We ran r²SCAN on Zr3Pd2 in #127 and found that its Pd-site V_zz is 12.5 ×10²¹ V/m², its quadrupole asymmetry parameter for palladium is 0.01, its magnitude of C_Q(Pd) is 200 MHz and its position of the highest-frequency peak in the palladium NQR spectrum is 59.9 MHz.

We ran r²SCAN on HfCuZn4 in #123 and found that its Hf-site V_zz is 9.86 ×10²¹ V/m², its quadrupole asymmetry parameter for hafnium is 0.00, its magnitude of C_Q(Hf) is 804 MHz, its position of the highest-frequency peak in the hafnium NQR spectrum is 172 MHz and its Cu-site V_zz is -0.03 ×10²¹ V/m².

We ran r²SCAN on Ba2Rh4InSn in P-3m1 and found that its Ba-site V_zz is -15.6 ×10²¹ V/m², its quadrupole asymmetry parameter for barium is 0.00, its magnitude of C_Q(Ba) is 88.9 MHz, its position of the highest-frequency peak in the barium NQR spectrum is 44.4 MHz, its In-site V_zz is 28.5 ×10²¹ V/m² and its quadrupole asymmetry parameter for indium is 0.00.

We ran r²SCAN on CaCu2In5 in #71 and found that its Ca-site V_zz is 1.10 ×10²¹ V/m², its quadrupole asymmetry parameter for calcium is 0.28, its magnitude of C_Q(Ca) is 1.08 MHz, its position of the highest-frequency peak in the calcium NQR spectrum is 0.230 MHz, its Cu-site V_zz is 1.23 ×10²¹ V/m² and its quadrupole asymmetry parameter for copper is 0.48.

We ran r²SCAN on La2YMgFe in #123 and found that its Mg-site V_zz is -0.15 ×10²¹ V/m², its quadrupole asymmetry parameter for magnesium is 0.00, its magnitude of C_Q(Mg) is 0.741 MHz, its position of the highest-frequency peak in the magnesium NQR spectrum is 0.222 MHz, its Fe-site V_zz is -4.96 ×10²¹ V/m² and its quadrupole asymmetry parameter for iron is 0.00.

We ran r²SCAN+rVV10 on Rb2HfBr4F2 in #12 and found that its F-site V_zz is 2.12 ×10²¹ V/m² and its quadrupole asymmetry parameter for fluorine is 0.51.

We ran r²SCAN on V6PdPt in Pm-3 and found that its V-site V_zz is 0.95 ×10²¹ V/m², its quadrupole asymmetry parameter for vanadium is 0.90, its magnitude of C_Q(V) is 1.19 MHz, its position of the highest-frequency peak in the vanadium NQR spectrum is 0.233 MHz, its Pd-site V_zz is -0.24 ×10²¹ V/m² and its quadrupole asymmetry parameter for palladium is 0.22.

We ran r²SCAN on SrTaAsO6 in P312 and found that its Sr-site V_zz is -4.06 ×10²¹ V/m², its quadrupole asymmetry parameter for strontium is 0.00, its magnitude of C_Q(Sr) is 29.9 MHz, its position of the highest-frequency peak in the strontium NQR spectrum is 4.99 MHz, its Ta-site V_zz is 18.1 ×10²¹ V/m² and its quadrupole asymmetry parameter for tantalum is 0.00.

When Rb3CuSi4 in #59 is calculated with r²SCAN, the Cu-site V_zz is -8.54 ×10²¹ V/m², the quadrupole asymmetry parameter for copper is 0.13, the magnitude of C_Q(Cu) is 45.4 MHz and the position of the highest-frequency peak in the copper NQR spectrum is 22.8 MHz.

When BaPd3Bi in #74 is calculated with r²SCAN+rVV10, the Ba-site V_zz is 3.29 ×10²¹ V/m², the quadrupole asymmetry parameter for barium is 0.77, the magnitude of C_Q(Ba) is 18.8 MHz, the position of the highest-frequency peak in the barium NQR spectrum is 10.3 MHz, the Bi-site V_zz is 27.4 ×10²¹ V/m² and the quadrupole asymmetry parameter for bismuth is 0.24.

When Mg2Ag7Al2 in Imm2 is calculated with r²SCAN, the Mg-site V_zz is -0.97 ×10²¹ V/m², the quadrupole asymmetry parameter for magnesium is 0.91, the magnitude of C_Q(Mg) is 4.67 MHz and the position of the highest-frequency peak in the magnesium NQR spectrum is 1.25 MHz.

We ran r²SCAN+U on Na2NpO4 in Pbam and found that its Na-site V_zz is -0.57 ×10²¹ V/m², its quadrupole asymmetry parameter for sodium is 0.15, its magnitude of C_Q(Na) is 1.43 MHz and its position of the highest-frequency peak in the sodium NQR spectrum is 0.715 MHz.

When Sc2Zn16Sn in #160 is calculated with r²SCAN, the Sn-site V_zz is -18.2 ×10²¹ V/m² and the quadrupole asymmetry parameter for tin is 0.00.

When LiCu3MnS4 in #215 is calculated with r²SCAN, the S-site V_zz is -1.05 ×10²¹ V/m², the quadrupole asymmetry parameter for sulfur is 0.00, the magnitude of C_Q(S) is 1.76 MHz and the position of the highest-frequency peak in the sulfur NQR spectrum is 0.878 MHz.

We ran r²SCAN+rVV10 on CeInTe2 in #166 and found that its In-site V_zz is -0.58 ×10²¹ V/m², its quadrupole asymmetry parameter for indium is 0.01, its magnitude of C_Q(In) is 10.8 MHz, its position of the highest-frequency peak in the indium NQR spectrum is 1.80 MHz, its Te-site V_zz is 4.76 ×10²¹ V/m² and its quadrupole asymmetry parameter for tellurium is 0.00.

When Sc(TeO3)Cl in #62 is calculated with r²SCAN, the Cl-site V_zz is 4.55 ×10²¹ V/m², the quadrupole asymmetry parameter for chlorine is 0.29, the magnitude of C_Q(Cl) is 8.99 MHz and the position of the highest-frequency peak in the chlorine NQR spectrum is 4.55 MHz.

We ran r²SCAN on Ni2W(CN)8 in #140 and found that its C-site V_zz is -5.04 ×10²¹ V/m², its quadrupole asymmetry parameter for carbon is 0.12, its N-site V_zz is -3.27 ×10²¹ V/m², its quadrupole asymmetry parameter for nitrogen is 0.48, its magnitude of C_Q(N) is 1.62 MHz and its position of the highest-frequency peak in the nitrogen NQR spectrum is 1.41 MHz.

We ran r²SCAN on KRh2P2 in #139 and found that its K-site V_zz is -1.13 ×10²¹ V/m², its quadrupole asymmetry parameter for potassium is 0.00, its magnitude of C_Q(K) is 1.64 MHz, its position of the highest-frequency peak in the potassium NQR spectrum is 0.821 MHz, its Rh-site V_zz is 1.80 ×10²¹ V/m² and its quadrupole asymmetry parameter for rhodium is 0.00.

We ran r²SCAN on Sc2TiCu in #123 and found that its Sc-site V_zz is -0.80 ×10²¹ V/m², its quadrupole asymmetry parameter for scandium is 0.00, its magnitude of C_Q(Sc) is 4.26 MHz, its position of the highest-frequency peak in the scandium NQR spectrum is 0.913 MHz, its Ti-site V_zz is -0.67 ×10²¹ V/m² and its quadrupole asymmetry parameter for titanium is 0.00.

When KTl3Pu2Se6 in #12 is calculated with r²SCAN+rVV10, the K-site V_zz is 1.52 ×10²¹ V/m², the quadrupole asymmetry parameter for potassium is 0.94, the magnitude of C_Q(K) is 2.22 MHz and the position of the highest-frequency peak in the potassium NQR spectrum is 1.26 MHz.

When Mg2Rh4InGe in P4/mmm is calculated with r²SCAN, the Rh-site V_zz is -1.21 ×10²¹ V/m², the quadrupole asymmetry parameter for rhodium is 0.43, the In-site V_zz is 0.01 ×10²¹ V/m², the Ge-site V_zz is -0.06 ×10²¹ V/m², the quadrupole asymmetry parameter for germanium is 0.00 and the magnitude of C_Q(Ge) is 0.272 MHz.

When Ba2RhPaO6 in #225 is calculated with r²SCAN, the Ba-site V_zz is 0.00 ×10²¹ V/m², the Rh-site V_zz is 0.00 ×10²¹ V/m², the Pa-site V_zz is 0.00 ×10²¹ V/m², the O-site V_zz is 5.72 ×10²¹ V/m², the quadrupole asymmetry parameter for oxygen is 0.00 and the magnitude of C_Q(O) is 3.54 MHz.

When RbUSbO6 in #74 is calculated with r²SCAN, the Sb-site V_zz is -6.02 ×10²¹ V/m², the quadrupole asymmetry parameter for antimony is 0.12, the magnitude of C_Q(Sb) is 79.1 MHz and the position of the highest-frequency peak in the antimony NQR spectrum is 23.7 MHz.

When Ca2MnWO6 in #146 is calculated with r²SCAN+U, the Mn-site V_zz is 1.96 ×10²¹ V/m², the quadrupole asymmetry parameter for manganese is 0.00, the magnitude of C_Q(Mn) is 15.6 MHz, the position of the highest-frequency peak in the manganese NQR spectrum is 4.69 MHz, the W-site V_zz is 5.02 ×10²¹ V/m² and the quadrupole asymmetry parameter for tungsten is 0.01.